Relaxed structures from a DFT study of these cases:
- an O vacancy with added 2 H near the interface of monoclinic HfO2(001) on amorphous SiO2
- an O vacancy near the interface of monoclinic HfO2(001) on amorphous SiO2

They can include metastable forms and reference structures, such as a clean host or a free molecule. Learned potentials proposed many of the starting structures, and made any amorphous part.

A periodic cell (H2Hf50O177Si39, charge -2), relaxed in HSE06:
268
Lattice="11.4649 0 0 0.1224 11.5557 0 0 0 26.6217" pbc="T T T"
O 0.518 4.072 0.043
O 10.501 1.813 0.098
O 2.864 8.639 0.073
O 7.941 8.828 0.096
O 3.454 11.318 0.07
O 1.163 6.727 0.193
O 6.167 4.156 0.286
O 2.769 2.294 0.486
O 9.633 5.294 0.502
O 0.579 9.304 0.503
O 7.451 0.25 0.616
O 5.433 7.048 0.729
Hf 5.678 11.408 0.72
Hf 3.533 6.789 0.965
Hf 9.991 9.015 0.981
Hf 0.781 2.224 1.224
Hf 7.761 4.478 1.241
Hf 9.114 0.784 1.416
Hf 4.735 3.196 1.391
Hf 2.409 10.096 1.55
Hf 0.126 5.58 1.586
O 3.624 4.9 1.737
Hf 6.816 7.98 1.677
O 1.195 0.311 1.756
O 8.317 2.678 1.795
O 5.896 9.742 1.907
O 10.623 7.347 1.984
O 5.475 1.44 2.334
O 7.736 6.162 2.431
O 10.122 10.683 2.375
O 0.908 3.768 2.529
O 3.284 8.358 2.545
O 10.817 1.738 2.725
O 8.615 8.66 2.716
O 3.882 10.961 2.739
O 6.299 4.006 2.8
O 1.686 6.263 2.794
O 3.554 2.851 3.205
O 10.323 5.112 3.204
O 8.139 0.551 3.292
O 1.249 9.74 3.251
O 5.874 7.568 3.462
Hf 0.211 0.001 3.654
Hf 7.142 2.293 3.697
Hf 2.625 4.611 3.695
Hf 9.491 6.968 3.712
Hf 4.851 9.352 3.763
Hf 3.98 1.041 4.037
Hf 1.759 7.929 4.128
Hf 8.645 10.29 4.125
Hf 10.86 3.351 4.159
Hf 6.313 5.682 4.166
O 1.933 0.796 4.376
O 8.859 3.041 4.486
O 4.321 5.386 4.453
O 6.665 9.974 4.507
O 11.215 7.552 4.55
O 5.853 1.354 4.999
O 10.539 10.564 5.018
O 1.31 3.644 5.079
O 8.22 5.931 5.071
O 3.632 8.246 5.122
O 11.154 1.474 5.318
O 4.374 10.732 5.306
O 6.615 3.798 5.357
O 2.069 6.082 5.391
O 8.952 8.395 5.373
O 3.584 2.046 5.879
O 10.503 4.395 5.931
O 1.349 8.957 5.889
O 5.959 6.609 6.007
O 8.285 11.239 5.969
Hf 1.592 1.733 6.28
Hf 8.483 4.069 6.335
Hf 3.928 6.378 6.374
Hf 10.85 8.632 6.355
Hf 6.301 10.874 6.411
Hf 9.905 0.424 6.72
Hf 5.309 2.76 6.696
Hf 3.118 9.653 6.72
Hf 0.783 5.071 6.789
Hf 7.678 7.37 6.78
O 2.084 11.431 6.982
O 8.965 2.243 7.099
O 4.37 4.554 7.103
O 11.325 6.87 7.231
O 6.197 1.105 7.623
O 10.886 10.292 7.601
O 1.651 3.353 7.681
O 8.575 5.681 7.726
O 3.98 7.957 7.739
O 4.655 10.537 7.849
O 0.098 1.3 7.931
O 7.036 3.659 7.955
O 2.449 5.906 8.019
O 9.347 8.211 8.046
H 6.92 10.386 8.165
O 8.873 0.121 8.545
O 4.296 2.47 8.509
O 1.992 9.309 8.483
O 11.159 4.708 8.587
O 6.672 7.083 8.592
Hf 7.896 1.901 8.894
Hf 5.774 8.925 8.879
Hf 1.088 11.112 8.856
Hf 3.356 4.22 8.962
Hf 10.26 6.529 9.076
Hf 4.753 0.576 9.248
Hf 0.163 2.893 9.354
Hf 7.139 5.255 9.38
Hf 2.528 7.579 9.429
Hf 9.301 9.863 9.402
O 2.697 0.33 9.583
O 5.138 4.974 9.788
O 9.636 2.449 9.854
O 0.567 7.065 9.922
O 7.458 9.235 10.028
O 6.617 0.91 10.221
O 11.22 10.132 10.153
O 2.013 3.211 10.262
O 9 5.343 10.312
O 4.429 7.757 10.312
O 5.13 10.36 10.402
O 0.47 0.994 10.544
O 7.33 3.35 10.501
O 2.886 5.594 10.64
O 9.774 7.834 10.793
O 4.326 1.657 11.007
O 2.16 8.771 11.106
O 11.248 3.879 11.219
O 8.954 10.952 11.15
Hf 2.369 1.184 11.49
Hf 9.202 3.646 11.541
O 6.799 6.23 11.478
Hf 4.796 6.012 11.551
Hf 0.193 8.214 11.713
Hf 6.12 2.201 11.763
Hf 7.066 10.268 11.803
Hf 10.757 11.522 11.801
H 5.851 8.737 11.931
Hf 4.018 9.416 11.851
Hf 1.545 4.577 11.967
O 3.049 11.098 12.233
O 5.068 3.966 12.4
Hf 8.487 7.09 12.473
O 1.492 6.775 12.58
O 11.12 9.832 12.666
O 9.646 1.629 12.792
O 2.565 2.918 12.783
O 8.025 8.927 12.804
O 7.183 0.67 12.891
O 7.643 3.076 12.999
O 9.385 4.978 13.038
O 4.009 7.588 12.969
O 0.682 0.615 13.179
O 5.396 10.611 13.156
O 3.295 5.256 13.328
O 10.548 7.076 13.293
O 4.82 1.778 13.527
Si 3.977 3.364 13.476
Si 8.247 1.699 13.609
O 0.488 4.709 13.642
Si 2.745 6.776 13.592
Si 10.626 5.538 13.936
Si 4.97 0.252 14.195
O 1.63 9.766 14.249
O 8.044 6.777 14.437
Si 0.754 11.175 14.432
O 10.706 10.854 14.997
O 3.764 11.439 14.995
O 3.933 3.527 15.057
O 2.355 7.348 15.064
O 8.179 1.699 15.245
O 6.033 0.351 15.409
O 10.423 5.28 15.539
Si 1.726 8.774 15.527
O 9.063 8.876 15.71
O 1.302 0.26 15.804
Si 8.218 7.492 15.84
O 0.22 8.649 16.09
Si 10.407 9.664 16.052
Si 6.88 1.439 16.217
Si 2.84 11.185 16.265
O 6.037 2.813 16.492
Si 4.62 3.613 16.486
O 6.77 7.803 16.471
O 2.669 9.587 16.578
O 4.759 5.192 16.794
Si 10.227 5.686 17.081
O 8.927 6.631 17.052
O 3.543 2.993 17.515
O 10.261 10.318 17.512
O 3.309 0.348 17.579
O 0.079 6.478 17.594
O 7.218 0.794 17.668
O 4.557 7.732 17.689
Si 6.074 8.322 17.805
Si 4.172 6.173 17.937
O 6.339 9.905 17.862
O 2.59 6.012 18.118
O 10.058 4.507 18.228
Si 3.054 1.731 18.371
O 1.488 1.815 18.736
Si 7.047 11.105 18.68
Si 1.159 6.336 18.77
Si 10.075 10.605 19.066
O 6.621 7.723 19.226
O 4.929 5.688 19.28
O 10.764 0.39 19.437
O 8.479 10.726 19.359
O 1.266 7.697 19.612
O 3.962 1.733 19.693
Si 10.717 4.33 19.723
O 0.655 5.145 19.743
O 5.963 11.413 19.838
Si 0.399 1.472 19.885
O 10.737 9.415 19.951
O 11.02 2.811 20.143
Si 6.106 6.448 20.069
O 7.342 5.456 20.314
O 1.835 10.083 20.447
Si 0.711 8.905 20.496
Si 4.824 0.789 20.664
O 9.765 4.883 20.911
O 1.216 0.957 21.204
O 5.826 1.724 21.503
Si 8.299 5.026 21.54
O 5.443 6.834 21.504
O 3.827 11.511 21.527
Si 2.226 11.192 21.575
O 5.21 4.203 21.988
O 0.548 8.456 22.045
O 7.732 3.603 22.135
Si 6.233 3.007 22.37
Si 5.017 5.702 22.58
O 8.266 6.209 22.667
O 1.746 10.564 23.008
O 3.525 5.83 23.112
Si 0.747 9.312 23.403
O 6.052 2.474 23.893
O 5.995 5.833 23.857
O 10.778 9.819 23.915
Si 7.382 6.619 23.983
O 7.092 8.176 24.247
O 10.123 0.69 24.321
O 11.227 2.967 24.412
O 1.696 4.656 24.35
O 8.278 10.394 24.477
O 3.531 1.427 24.575
Si 3.199 5.168 24.568
O 1.32 8.389 24.589
O 10.705 5.486 24.74
Si 9.803 10.752 24.789
Si 4.802 2.427 24.9
O 4.135 3.885 24.905
Si 0.32 4.342 25.062
Si 11.092 1.591 25.204
O 8.154 6.033 25.277
Si 7.265 9.417 25.302
O 1.13 1.047 25.634
O 3.426 6.207 25.714
O 5.942 10.204 25.723
Si 9.69 6.214 25.764
Si 2.761 1.085 25.967
O 10.145 7.719 25.985
Si 1.365 8.208 26.193
O 5.207 1.833 26.362
O 9.972 10.744 26.396

A periodic cell (H2Hf50O177Si39, charge -2), relaxed in HSE06:
268
Lattice="11.4649 0 0 0.1224 11.5557 0 0 0 26.6217" pbc="T T T"
O 0.511 4.104 0.047
O 10.508 1.851 0.09
O 2.875 8.662 0.09
O 7.936 8.847 0.099
O 3.455 11.343 0.058
O 1.16 6.757 0.192
O 6.17 4.183 0.278
O 2.777 2.323 0.476
O 9.635 5.342 0.502
O 0.587 9.338 0.503
O 7.448 0.257 0.65
Hf 5.667 11.421 0.729
O 5.443 7.021 0.818
Hf 3.529 6.817 1.003
Hf 10.001 9.048 0.974
Hf 0.79 2.262 1.218
Hf 7.756 4.529 1.238
Hf 9.12 0.831 1.401
Hf 4.739 3.228 1.373
Hf 0.129 5.617 1.585
Hf 2.44 10.129 1.561
O 1.208 0.347 1.747
O 3.615 4.918 1.734
Hf 6.818 8.028 1.699
O 8.327 2.732 1.771
O 5.842 9.737 1.881
O 10.635 7.388 1.991
O 5.493 1.486 2.326
O 10.136 10.725 2.369
O 0.918 3.811 2.527
O 7.756 6.2 2.457
O 3.306 8.397 2.569
O 10.833 1.784 2.713
O 8.63 8.704 2.712
O 3.903 11.007 2.724
O 6.31 4.057 2.8
O 1.708 6.306 2.78
O 3.562 2.898 3.195
O 10.339 5.156 3.213
O 1.259 9.779 3.248
O 8.215 0.642 3.289
O 5.954 7.639 3.546
Hf 0.228 0.046 3.637
Hf 7.156 2.339 3.684
Hf 2.637 4.644 3.688
Hf 9.489 7.006 3.714
Hf 4.879 9.377 3.847
Hf 3.995 1.079 4.011
Hf 1.76 7.971 4.117
Hf 8.695 10.356 4.086
Hf 10.871 3.386 4.15
Hf 6.342 5.718 4.187
O 6.689 10.223 4.325
O 1.934 0.858 4.357
O 4.338 5.443 4.442
O 8.867 3.096 4.486
O 11.219 7.585 4.562
O 5.868 1.414 4.991
O 10.58 10.598 5.016
O 1.313 3.668 5.074
O 8.246 5.969 5.092
O 3.579 8.24 5.115
O 11.155 1.508 5.307
O 4.286 10.892 5.276
O 6.626 3.836 5.365
O 2.071 6.089 5.385
O 8.948 8.446 5.379
O 3.594 2.101 5.87
O 10.513 4.426 5.936
O 1.376 9.003 5.904
O 8.304 11.285 5.923
H 5.526 9.087 5.956
O 5.986 6.602 6.064
Hf 1.612 1.756 6.257
Hf 8.495 4.104 6.331
Hf 10.88 8.656 6.345
Hf 6.286 10.833 6.275
Hf 3.941 6.385 6.361
Hf 9.905 0.449 6.689
Hf 5.332 2.754 6.686
Hf 3.198 9.673 6.698
Hf 0.792 5.095 6.772
Hf 7.697 7.435 6.814
O 2.156 11.461 6.993
O 8.985 2.273 7.111
O 4.369 4.553 7.091
O 11.356 6.899 7.245
O 6.2 1.046 7.622
O 10.884 10.315 7.602
O 1.656 3.377 7.675
O 8.574 5.71 7.738
O 4.017 7.962 7.741
O 0.114 1.312 7.904
O 4.847 10.489 7.878
O 7.041 3.658 7.955
O 2.458 5.929 8.013
O 9.385 8.207 8.063
O 8.833 0.114 8.507
O 4.311 2.476 8.508
O 2.046 9.331 8.472
O 11.161 4.732 8.588
O 6.696 7.106 8.648
Hf 1.111 11.126 8.819
Hf 7.894 1.898 8.879
Hf 3.357 4.232 8.942
Hf 5.697 8.858 8.977
Hf 10.271 6.545 9.081
Hf 4.73 0.604 9.252
Hf 0.17 2.909 9.323
Hf 7.149 5.253 9.375
Hf 2.513 7.586 9.415
Hf 9.328 9.88 9.358
O 2.704 0.327 9.592
O 5.147 4.979 9.777
O 9.64 2.408 9.883
O 7.402 9.438 9.89
O 0.566 7.1 9.955
O 11.235 10.18 10.146
O 6.604 0.901 10.219
O 2.014 3.217 10.244
O 9.004 5.364 10.322
O 4.409 7.74 10.315
O 5.072 10.361 10.413
O 0.489 1.046 10.481
O 7.343 3.351 10.494
O 2.886 5.591 10.616
O 9.786 7.881 10.807
O 4.321 1.655 11.019
O 2.161 8.787 11.101
O 8.961 10.959 11.134
O 11.246 3.881 11.204
Hf 2.352 1.178 11.508
Hf 9.205 3.666 11.544
O 6.797 6.243 11.487
Hf 4.796 5.982 11.552
Hf 10.612 0.115 11.695
Hf 0.223 8.251 11.736
Hf 6.123 2.211 11.755
Hf 7.059 10.319 11.771
Hf 1.546 4.571 11.939
H 5.863 8.758 11.878
Hf 4.005 9.419 11.885
O 3.05 11.097 12.249
O 5.074 3.967 12.371
O 1.504 6.766 12.542
Hf 8.49 7.098 12.477
O 8.015 8.943 12.736
O 11.218 9.994 12.668
O 9.639 1.688 12.788
O 2.566 2.912 12.774
O 7.198 0.693 12.875
O 7.633 3.108 13.002
O 9.41 5.011 13.037
O 4.012 7.567 12.97
O 0.662 0.575 13.079
O 5.403 10.628 13.148
O 3.305 5.233 13.271
O 10.572 7.121 13.303
O 4.846 1.806 13.519
Si 3.98 3.376 13.458
Si 8.237 1.732 13.614
O 0.502 4.727 13.625
Si 2.745 6.742 13.574
Si 10.654 5.571 13.937
O 1.6 9.461 14.059
Si 0.588 10.846 14.101
Si 4.956 0.274 14.18
O 8.027 6.798 14.427
O 10.58 10.643 14.882
O 3.712 11.53 14.924
O 3.957 3.576 15.031
O 2.352 7.192 15.078
O 8.15 1.714 15.245
O 6.013 0.34 15.4
O 10.468 5.327 15.542
Si 1.737 8.652 15.463
O 1.271 11.501 15.531
Si 8.165 7.406 15.887
O 9.075 8.743 15.905
O 0.26 8.592 16.1
Si 10.423 9.585 16.076
Si 2.712 11.122 16.094
Si 6.854 1.426 16.219
O 2.747 9.511 16.393
O 5.995 2.785 16.513
Si 4.579 3.588 16.492
O 6.706 7.759 16.468
O 4.721 5.15 16.867
Si 10.175 5.628 17.097
O 8.779 6.425 17.055
O 3.455 2.929 17.441
O 3.042 0.299 17.455
O 10.359 10.343 17.495
O 7.203 0.765 17.657
O 11.4 6.513 17.689
O 4.484 7.715 17.671
Si 5.998 8.309 17.785
O 6.274 9.894 17.828
Si 4.087 6.165 17.954
O 2.495 6.002 18.071
O 10.073 4.403 18.2
Si 2.94 1.667 18.287
O 1.405 1.841 18.742
Si 7.033 11.062 18.655
Si 1.091 6.324 18.789
Si 10.082 10.577 19.045
O 6.54 7.735 19.216
O 4.803 5.736 19.339
O 8.473 10.645 19.285
O 10.716 0.374 19.485
O 3.922 1.595 19.552
Si 10.686 4.292 19.723
O 0.623 5.108 19.749
O 1.264 7.664 19.653
Si 0.354 1.461 19.912
O 10.733 9.383 19.934
O 5.994 11.38 19.853
Si 6.028 6.475 20.079
O 10.97 2.791 20.211
O 7.264 5.474 20.292
O 1.823 10.07 20.446
Si 0.701 8.89 20.507
Si 4.801 0.764 20.603
O 9.701 4.899 20.855
O 1.21 0.947 21.204
O 5.741 1.79 21.407
Si 8.243 5.042 21.502
O 5.422 6.88 21.532
O 3.823 11.504 21.506
Si 2.224 11.184 21.567
O 5.165 4.249 21.993
O 7.681 3.615 22.089
O 0.531 8.466 22.061
Si 6.177 3.029 22.323
Si 4.997 5.744 22.604
O 8.237 6.219 22.637
O 1.758 10.566 23.006
O 3.514 5.884 23.15
Si 0.751 9.327 23.412
O 6.017 2.459 23.835
O 5.991 5.857 23.869
O 10.789 9.849 23.927
Si 7.381 6.641 23.97
O 7.098 8.199 24.243
O 10.123 0.721 24.317
O 11.225 3.003 24.409
O 1.71 4.673 24.374
O 8.285 10.415 24.478
O 3.518 1.452 24.563
Si 3.208 5.195 24.598
O 1.333 8.411 24.598
O 10.719 5.526 24.74
Si 9.807 10.783 24.789
Si 4.798 2.44 24.881
O 4.152 3.909 24.902
Si 0.323 4.373 25.066
Si 11.094 1.625 25.196
O 8.168 6.057 25.255
Si 7.269 9.44 25.301
O 1.13 1.078 25.628
O 5.949 10.233 25.719
O 3.443 6.223 25.753
Si 9.696 6.252 25.757
Si 2.76 1.111 25.959
O 10.145 7.758 25.98
Si 1.376 8.24 26.202
O 5.214 1.852 26.343
O 9.973 10.781 26.397

A periodic cell (H2Hf50O177Si39, charge -3, net moment 1 μB), relaxed in HSE06:
268
Lattice="11.4649 0 0 0.1224 11.5557 0 0 0 26.6217" pbc="T T T"
O 0.533 4.095 0.043
O 10.543 1.835 0.085
O 2.894 8.648 0.092
O 7.945 8.842 0.07
O 3.485 11.333 0.064
O 1.175 6.749 0.182
O 6.191 4.173 0.269
O 2.795 2.313 0.462
O 9.659 5.328 0.481
O 0.606 9.333 0.499
O 7.483 0.261 0.601
Hf 5.707 11.427 0.704
O 5.433 7.021 0.808
Hf 3.524 6.795 1.022
Hf 10.014 9.038 0.972
Hf 0.816 2.254 1.226
Hf 7.779 4.52 1.23
Hf 9.142 0.827 1.397
Hf 4.775 3.21 1.384
Hf 0.148 5.609 1.588
Hf 2.457 10.117 1.567
O 1.24 0.34 1.747
O 3.641 4.889 1.736
Hf 6.829 8.014 1.672
O 8.363 2.727 1.762
O 5.846 9.739 1.843
O 10.653 7.379 1.975
O 5.505 1.454 2.304
O 7.769 6.21 2.394
O 10.158 10.716 2.352
O 0.948 3.8 2.524
O 3.325 8.383 2.572
O 10.86 1.772 2.713
O 8.639 8.705 2.676
O 6.339 4.039 2.792
O 1.746 6.296 2.767
O 3.9 10.985 2.76
O 8.22 0.629 3.25
O 3.59 2.866 3.207
O 10.367 5.143 3.191
O 1.275 9.762 3.245
O 5.981 7.643 3.524
Hf 0.251 0.034 3.641
Hf 7.192 2.337 3.698
Hf 2.665 4.626 3.693
Hf 9.497 7.001 3.715
Hf 4.905 9.382 3.803
Hf 4.024 1.057 4.042
Hf 1.792 7.956 4.139
Hf 8.704 10.345 4.073
Hf 10.882 3.387 4.157
Hf 6.375 5.718 4.192
O 6.689 10.243 4.306
O 1.963 0.819 4.38
O 4.352 5.433 4.437
O 8.897 3.063 4.495
O 11.252 7.562 4.551
O 5.872 1.44 4.978
O 8.291 5.871 4.966
O 10.59 10.607 4.994
O 1.341 3.666 5.074
O 3.65 8.26 5.14
O 11.185 1.513 5.305
O 8.986 8.451 5.315
O 4.384 10.777 5.324
O 6.64 3.832 5.362
O 2.096 6.101 5.384
O 3.607 2.065 5.885
O 10.537 4.438 5.925
O 1.383 8.995 5.899
O 8.327 11.378 5.867
O 6.005 6.567 6.056
H 5.98 8.899 6.108
Hf 1.622 1.759 6.267
Hf 8.498 4.187 6.334
Hf 10.854 8.656 6.33
Hf 6.391 10.774 6.347
Hf 3.976 6.384 6.363
Hf 9.911 0.49 6.679
Hf 5.354 2.749 6.681
Hf 3.166 9.672 6.726
Hf 0.801 5.112 6.776
Hf 7.484 7.811 6.878
O 2.151 11.46 7.002
O 9.008 2.327 7.132
O 4.355 4.539 7.083
O 11.353 6.913 7.245
O 6.224 1.049 7.629
O 10.885 10.34 7.561
O 1.656 3.383 7.675
O 8.593 5.706 7.763
O 3.986 7.964 7.761
O 0.118 1.326 7.907
O 7.014 3.669 7.94
O 4.827 10.495 7.903
O 2.454 5.926 8.021
O 9.364 8.242 8.058
O 8.825 0.145 8.494
O 4.312 2.474 8.508
O 2.009 9.331 8.486
O 11.164 4.746 8.587
O 6.672 7.132 8.713
Hf 1.075 11.127 8.822
Hf 7.883 1.927 8.866
Hf 3.354 4.23 8.939
Hf 10.216 6.552 9.046
Hf 5.66 8.877 9.041
Hf 4.72 0.606 9.25
Hf 0.153 2.922 9.319
Hf 7.155 5.27 9.327
Hf 9.24 9.906 9.341
Hf 2.477 7.58 9.422
O 2.685 0.323 9.598
O 5.137 5.002 9.766
O 9.632 2.408 9.902
O 0.531 7.111 9.953
O 7.371 9.416 9.987
O 11.166 10.201 10.121
O 6.586 0.925 10.215
O 1.996 3.215 10.243
O 8.981 5.372 10.331
O 4.361 7.749 10.349
O 0.471 1.049 10.48
O 7.327 3.368 10.484
O 5.046 10.394 10.464
O 2.866 5.584 10.618
O 9.752 7.865 10.832
O 4.297 1.664 11.022
O 2.122 8.801 11.111
O 8.914 10.982 11.147
O 11.227 3.893 11.203
Hf 2.334 1.182 11.499
Hf 9.181 3.682 11.536
Hf 4.792 5.997 11.538
O 6.78 6.268 11.529
Hf 10.574 0.125 11.676
Hf 6.101 2.228 11.741
Hf 0.192 8.238 11.732
Hf 7.034 10.318 11.827
Hf 1.526 4.57 11.93
H 5.821 8.765 11.922
Hf 3.964 9.429 11.907
O 3.016 11.11 12.278
O 5.051 3.982 12.359
O 1.485 6.756 12.535
Hf 8.473 7.106 12.479
O 11.18 9.997 12.65
O 9.61 1.695 12.794
O 2.545 2.915 12.775
O 7.993 8.946 12.795
O 7.16 0.707 12.892
O 7.608 3.124 12.998
O 9.396 5.02 13.041
O 3.983 7.571 12.989
O 0.609 0.571 13.084
O 5.361 10.632 13.196
O 3.281 5.224 13.283
O 10.566 7.127 13.326
O 4.836 1.833 13.517
Si 3.956 3.405 13.45
Si 8.208 1.748 13.611
O 0.489 4.725 13.631
Si 2.72 6.734 13.572
Si 10.643 5.572 13.938
O 1.555 9.439 14.041
Si 0.536 10.823 14.075
Si 4.923 0.31 14.188
O 8.03 6.788 14.449
O 3.543 0.075 14.936
O 10.538 10.598 14.878
O 3.952 3.587 15.031
O 2.324 7.182 15.08
O 8.124 1.73 15.246
O 5.975 0.358 15.419
O 10.458 5.317 15.548
Si 1.728 8.652 15.451
O 1.22 11.466 15.523
Si 8.158 7.38 15.91
O 9.081 8.708 15.982
O 0.272 8.599 16.138
Si 10.421 9.571 16.098
Si 2.674 11.135 16.075
Si 6.835 1.438 16.222
O 2.768 9.52 16.341
O 5.981 2.797 16.537
Si 4.561 3.591 16.492
O 6.697 7.742 16.485
O 4.705 5.151 16.882
Si 10.16 5.604 17.099
O 8.75 6.376 17.075
O 3.432 2.922 17.431
O 2.971 0.289 17.463
O 10.368 10.363 17.504
O 7.199 0.77 17.657
O 11.37 6.506 17.7
O 4.468 7.724 17.675
Si 5.986 8.313 17.788
O 6.271 9.897 17.822
Si 4.07 6.173 17.957
O 2.478 6.007 18.065
O 10.083 4.371 18.199
Si 2.914 1.665 18.28
Si 7.031 11.064 18.648
O 1.389 1.865 18.761
Si 1.075 6.327 18.785
Si 10.08 10.585 19.052
O 6.52 7.75 19.226
O 4.778 5.753 19.349
O 8.469 10.647 19.284
O 10.705 0.384 19.505
O 3.913 1.583 19.532
O 1.254 7.672 19.639
Si 10.687 4.288 19.726
O 0.621 5.11 19.752
O 5.993 11.377 19.849
Si 0.347 1.468 19.932
O 10.73 9.392 19.945
Si 6.012 6.484 20.084
O 10.968 2.796 20.245
O 7.249 5.479 20.279
O 1.823 10.075 20.438
Si 0.702 8.894 20.505
Si 4.798 0.766 20.589
O 9.691 4.912 20.837
O 1.212 0.945 21.214
O 5.734 1.805 21.379
Si 8.234 5.048 21.485
O 5.421 6.887 21.541
O 3.827 11.506 21.498
Si 2.229 11.182 21.566
O 5.165 4.257 21.989
O 7.679 3.617 22.068
O 0.552 8.455 22.055
Si 6.175 3.032 22.31
Si 5.002 5.748 22.613
O 8.236 6.223 22.616
O 1.777 10.554 23.002
O 3.521 5.896 23.159
Si 0.77 9.315 23.411
O 6.026 2.446 23.813
O 6.007 5.852 23.868
O 10.804 9.838 23.905
Si 7.395 6.643 23.961
O 7.107 8.2 24.217
O 10.149 0.71 24.306
O 11.249 2.986 24.407
O 1.722 4.658 24.361
O 8.308 10.408 24.45
O 3.538 1.435 24.558
Si 3.216 5.185 24.6
O 1.354 8.405 24.596
O 10.738 5.512 24.725
Si 9.827 10.772 24.777
Si 4.812 2.431 24.871
O 4.168 3.9 24.866
Si 0.339 4.359 25.065
Si 11.125 1.605 25.193
O 8.192 6.058 25.234
Si 7.285 9.442 25.278
O 1.157 1.044 25.606
Si 9.72 6.245 25.747
O 5.967 10.244 25.678
O 3.45 6.196 25.764
Si 2.78 1.093 25.959
O 10.165 7.753 25.963
Si 1.395 8.234 26.203
O 5.238 1.852 26.328
O 9.996 10.763 26.379
